{"formula": "Cu₂Sb₂S₅", "sg": "C2/m, no. 12", "case": "nanosheet, 1 layer", "xc": "mBEEF", "remark": "doubtful: it includes the strain energy of another functional's geometry", "enthalpy of formation [eV/atom]": -0.14}
{"formula": "Rb2IrO2F4", "sg": "C2/m", "xc": "r2SCAN", "enthalpy of formation [eV/atom]": -1.99}
{"formula": "Zr₃N₂", "sg": "Immm, no. 71", "xc": "HSE06", "remark": "doubtful: it includes the strain energy of another functional's geometry", "enthalpy of formation [eV/atom]": -1.55}
{"formula": "Ta2Nb2N5", "sg": "Cm", "xc": "r2SCAN", "enthalpy of formation [eV/atom]": -1.30}
{"formula": "Sc₅Ag₄Al", "sg": "P4/mmm, no. 123", "xc": "LDA", "remark": "doubtful: it includes the strain energy of another functional's geometry", "enthalpy of formation [eV/atom]": -0.37}
{"formula": "MgCd₃Zn₂Se₆", "sg": "Cm, no. 8", "xc": "HSE06", "enthalpy of formation [eV/atom]": -0.88}
{"formula": "Ti₄Fe₂As₃", "sg": "Amm2, no. 38", "xc": "PET-OMat-S (machine-learned potential)", "enthalpy of formation [eV/atom]": -0.72}
{"formula": "In₅Ga₃TeSe₇", "sg": "Pm, no. 6", "xc": "rVV10", "enthalpy of formation [eV/atom]": -0.46}
{"formula": "CaAsP₂", "sg": "P1̄, no. 2", "xc": "PBEsol", "enthalpy of formation [eV/atom]": -0.59}
{"formula": "Pt₃Se₄Te₂", "sg": "Cm, no. 8", "xc": "r2SCAN+D3(BJ)", "enthalpy of formation [eV/atom]": -0.42}
{"formula": "InSiTe₃", "sg": "P3̄1m, no. 162", "xc": "rev-vdW-DF2", "enthalpy of formation [eV/atom]": -0.19}
{"formula": "HfPdAu₂", "sg": "Pmmn, no. 59", "xc": "MS0", "remark": "doubtful: it includes the strain energy of another functional's geometry", "enthalpy of formation [eV/atom]": -0.74}
{"formula": "YAu₂In", "sg": "P6₃/mmc, no. 194", "xc": "r2SCAN", "enthalpy of formation [eV/atom]": -0.78}
{"formula": "Y3Cu4Si2", "sg": "C2/m", "xc": "PBEsol", "enthalpy of formation [eV/atom]": -0.54}
{"formula": "NiPtTe₁₀", "sg": "C2/m, no. 12", "xc": "HSE06", "remark": "doubtful: it includes the strain energy of another functional's geometry", "enthalpy of formation [eV/atom]": -0.13}
{"formula": "cubic Ca₂Sn", "xc": "PBEsol", "enthalpy of formation [eV/atom]": -0.65}
{"formula": "HfZrTaS₆", "sg": "Cm, no. 8", "xc": "r2SCAN+D3(BJ)", "enthalpy of formation [eV/atom]": -1.64}
{"formula": "KIrF6", "sg": "R-3m", "xc": "HSE06", "enthalpy of formation [eV/atom]": -2.02}
{"formula": "Zr₂MoGe₂", "sg": "P4/mbm, no. 127", "xc": "rev-vdW-DF2", "remark": "doubtful: it includes the strain energy of another functional's geometry", "enthalpy of formation [eV/atom]": -0.65}
{"formula": "ZrTiI₅Br", "sg": "Cm, no. 8", "xc": "r2SCAN+D3(BJ)", "enthalpy of formation [eV/atom]": -1.38}
{"formula": "MnAgIn2Se4", "sg": "I-42m", "xc": "vdW-DF2", "remark": "doubtful: it includes the strain energy of another functional's geometry", "enthalpy of formation [eV/atom]": -0.37}
{"formula": "RhSbSe₄", "sg": "C2/m, no. 12", "case": "nanosheet, 1 layer", "xc": "rVV10", "enthalpy of formation [eV/atom]": -0.17}
{"formula": "TiAuAl", "sg": "P-6m2", "xc": "PET-OMat-S (machine-learned potential)", "enthalpy of formation [eV/atom]": -0.48}
{"formula": "LaScPtNiZn₄", "sg": "Amm2, no. 38", "xc": "r2SCAN+rVV10", "enthalpy of formation [eV/atom]": -0.51}